Simulation summary

Formula & Symmetry & Theory & Remark & Formation energy [eV per atom] \\
\hline
Cr2Cu2SbS6 & C2/m & r²SCAN & - & -0.6 \\
BaMoW2Se3 & P21/m & LDA & doubtful: it includes the strain energy of another functional's geometry & -0.7 \\
YCu3P2 & P-3m1 & r2SCAN+rVV10 & - & -0.7 \\
RaTe & Fm-3m & LAK & doubtful: it includes the strain energy of another functional's geometry & -1.9 \\
ZrSn3O8 & I-42m & r²SCAN & - & -2.2 \\
ThPt2B2C & I4/mmm & r²SCAN & - & -0.7 \\
IrSnS4 & C2/m & rVV10 & - & -0.5 \\
Y6GaAs2 & P-62m & PET-MAD-S 1.6 (machine-learned potential) & - & -0.9 \\